DFT results

When Bi₂ZnO₅ (Pbca) is calculated with r²SCAN, the avg. Bader charge (Bi) is 2.27 e, the avg. Bader charge (Zn) is 1.37 e and the avg. Bader charge (O) is -1.18 e.
When TlYGeTe₃ (P2₁/m) is calculated with r²SCAN+rVV10, the avg. Bader charge (Tl) is 0.51 e, the avg. Bader charge (Y) is 1.84 e, the avg. Bader charge (Ge) is 0.33 e and the avg. Bader charge (Te) is -0.89 e.
We ran r²SCAN on MgHf₃ (I4/mmm) and found that its avg. Bader charge (Mg) is 1.48 e and its avg. Bader charge (Hf) is -0.49 e.
We ran r²SCAN+rVV10 on Na2ZnBr4 (Pnma) and found that its avg. Bader charge (Na) is 0.87 e, its avg. Bader charge (Zn) is 1.03 e and its avg. Bader charge (Br) is -0.69 e.
We ran r²SCAN on Mg₈AuGa₂ (Immm) and found that its avg. Bader charge (Mg) is 1.43 e, its avg. Bader charge (Au) is -4.51 e and its avg. Bader charge (Ga) is -3.48 e.
When HfCu₂Ga₃ (Cmmm) is calculated with r²SCAN, the avg. Bader charge (Hf) is 1.37 e, the avg. Bader charge (Cu) is -0.27 e and the avg. Bader charge (Ga) is -0.28 e.
We ran r²SCAN on La₂ON (R3̄m) and found that its avg. Bader charge (La) is 1.67 e, its avg. Bader charge (O) is -1.48 e and its avg. Bader charge (N) is -1.86 e.
We ran r²SCAN+rVV10 on Cs₂As₂Te₅ (P1̄) and found that its avg. Bader charge (Cs) is 0.78 e, its avg. Bader charge (As) is 0.05 e and its avg. Bader charge (Te) is -0.33 e.
When Y₃Pd₂Ag (P4/mmm) is calculated with r²SCAN, the avg. Bader charge (Y) is 1.63 e, the avg. Bader charge (Pd) is -1.73 e and the avg. Bader charge (Ag) is -1.43 e.
When SrLaAuTe₂S (Cmcm) is calculated with r²SCAN+rVV10, the avg. Bader charge (Sr) is 1.51 e, the avg. Bader charge (La) is 1.77 e, the avg. Bader charge (Au) is -0.30 e, the avg. Bader charge (Te) is -0.95 e and the avg. Bader charge (S) is -1.08 e.
When C₁₆H₁₀Cl₂N₂O₄ (P2₁/c) is calculated with r²SCAN+rVV10, the avg. Bader charge (C) is 0.37 e, the avg. Bader charge (H) is 0.22 e, the avg. Bader charge (O) is -1.21 e, the avg. Bader charge (N) is -1.38 e and the avg. Bader charge (Cl) is -0.28 e.
When Y₆Rh₂C (P2₁/c) is calculated with r²SCAN, the avg. Bader charge (Y) is 1.33 e, the avg. Bader charge (Rh) is -2.83 e and the avg. Bader charge (C) is -2.33 e.
We ran r²SCAN+U on TiV₃(PO₄)₆ (R3) and found that its avg. Bader charge (Ti) is 2.53 e, its avg. Bader charge (V) is 2.47 e, its avg. Bader charge (P) is 3.92 e and its avg. Bader charge (O) is -1.39 e.
We ran r²SCAN+rVV10 on Cs₂KYbBr₆ (Fm3̄m) and found that its avg. Bader charge (Cs) is 0.89 e, its avg. Bader charge (K) is 0.82 e, its avg. Bader charge (Yb) is 1.95 e and its avg. Bader charge (Br) is -0.76 e.
When RuTeSe (P2₁3) is calculated with r²SCAN, the avg. Bader charge (Ru) is 0.15 e, the avg. Bader charge (Te) is 0.25 e and the avg. Bader charge (Se) is -0.40 e.
When BaTiO₃ (C2/c) is calculated with r²SCAN, the avg. Bader charge (Ba) is 1.62 e, the avg. Bader charge (Ti) is 2.20 e and the avg. Bader charge (O) is -1.27 e.
When Ba₂PtIn₂ (C2/m) is calculated with r²SCAN, the avg. Bader charge (Ba) is 1.17 e, the avg. Bader charge (Pt) is -1.45 e and the avg. Bader charge (In) is -0.44 e.
When LaMgPt₂Ga₂ (P3̄m1) is calculated with r²SCAN, the avg. Bader charge (La) is 1.67 e, the avg. Bader charge (Mg) is 1.62 e, the avg. Bader charge (Pt) is -1.77 e and the avg. Bader charge (Ga) is 0.13 e.
When SrNi₂In (Pmma) is calculated with r²SCAN, the avg. Bader charge (Sr) is 1.28 e, the avg. Bader charge (Ni) is -0.41 e and the avg. Bader charge (In) is -0.46 e.
We ran r²SCAN on TiNbVMo (F4̄3m) and found that its avg. Bader charge (Ti) is 1.07 e, its avg. Bader charge (Nb) is 0.10 e, its avg. Bader charge (V) is 0.20 e and its avg. Bader charge (Mo) is -1.37 e.
We ran r²SCAN on LaScS₂ (R3̄m) and found that its avg. Bader charge (La) is 1.42 e, its avg. Bader charge (Sc) is 1.70 e and its avg. Bader charge (S) is -1.56 e.
When Fr₃PaS₄ (Cmmm) is calculated with r²SCAN+rVV10, the avg. Bader charge (Fr) is 0.80 e, the avg. Bader charge (Pa) is 2.34 e and the avg. Bader charge (S) is -1.19 e.
When Au8Zn2Al (C2/m) is calculated with r²SCAN, the avg. Bader charge (Au) is -0.42 e, the avg. Bader charge (Zn) is 0.68 e and the avg. Bader charge (Al) is 2.01 e.
When Ba₄OS₃ (Pmm2) is calculated with r²SCAN+rVV10, the avg. Bader charge (Ba) is 1.46 e, the avg. Bader charge (O) is -1.48 e and the avg. Bader charge (S) is -1.45 e.